Simulation summary

PBEsol (partly with r2SCAN force constants) + T-matrix and Boltzmann transport predicts that iron incorporated on the aluminum sublattice (Fe(Al)) in wurtzite AlN (neutral charge state, spin moment 5 μB, orientationally averaged) (remark: the same calculation in r2SCAN missed its lab check; leaves out scattering by the defect's spin or reorientation) has a critical defect concentration for a 10% drop in κL at 300 K of 9e+18 cm⁻³ and a critical defect concentration for a 50% drop in κL at 300 K of 1.5e+20 cm⁻³.
PBE0-D3(BJ)//ωB97X-D3(BJ) predicts that the reaction SiHFBr2(g) + e⁻ → SiHFBr⁺(g) + Br⁻(g) + e⁻ (remark: not checked against measurements) has a thermochemical threshold Eth(0 K) of 8.74 eV.
r2SCAN meta-GGA predicts that H diffusion along the coincidence interface of Rh(111) with Ti-terminated TiN(111) (matched at 16:13 surface cells, rotated by 13.9°, TiN strained by -0.4% and -0.4%) (remark: this method missed its lab check; an idealized interface) has an Em(H_i) along [-101] of 0.51 eV and an Em(H_i) along [1-21] of 0.51 eV.
HSE06-D3(BJ)//r2SCAN+rVV10 predicts that the etch step I(g) → I (on its neighbour Si), with the surface's Si-Si parted (the first reaction of I• near the Si-Si chain bond of (*Si)(*SiH)2SiI) on Si(110), with one H on each top Si atom (1.25 nm² cell) (remark: not checked against measurements; without the halogen atom's spin-orbit coupling) has a reactant adsorption energy before reaction (negative means binding) of -0.54 eV and a ΔE_rxn (separated reactants → product) of -0.51 eV.
rev-vdW-DF2//r2SCAN+rVV10 predicts that the reaction NH3(g) → NH2* + H* (dissociative adsorption; NH2 goes to the Si atom and H to the Ge atom) at the two atoms of one dimer (bare Si and bare Ge) on otherwise hydrogen-covered silicon (001)-(2×1) surface (2.36 nm² surface cell) (remark: r2SCAN+rVV10 missed its lab check on barriers) has an activation barrier relative to the adsorbed state of 0.98 eV, a TS energy vs. separated reactants of -0.34 eV and a ΔE‡_rev of 1.44 eV.
r2SCAN+rVV10 gives clean beta-phase Si3N4(0001) substrate after NH2 adsorption (intact molecule, surface coverage 0.67 nm^-2) (remark: not checked against measurements; the surface is metastable, as it has a lower form) an E_slab+ads − E_slab − E_ads,free of -3.44 eV.
r2SCAN+rVV10 predicts that the reaction MoCl5 → MoCl4* + Cl* at a full inhibitor layer of trimethoxy(propyl)silane (bound by Si(nPr)(OMe)3 → SiC6H15O3* + ½ H2; 1.9 per nm²) on clean Ru(0001) surface (1.57 nm² supercell) (remark: not checked against measurements; an unconfirmed saddle; the inhibitors move aside, over an unknown barrier) has an apparent activation energy relative to the separated reactants of -4.48 eV, an activation energy from the adsorbed state of 0.12 eV and a shift of the transition-state energy by the inhibitor, inhibited less uninhibited surface, each at its best site of 1.34 eV.
harmonic transition-state theory on RPBE//rev-vdW-DF2 gives the reaction of adsorbed CH3CH2OH with adsorbed F to give adsorbed CH3CH2O and adsorbed HF on Mo(110) pre-covered with 10.7 F atoms per nm² (surface cell area 1.12 nm²) (remark: an adsorbed state may be short-lived; the layer has a lower arrangement that the search missed) a log10 of the backward rate constant in site⁻¹ s⁻¹ at 300 °C and unit coverages of 8.7.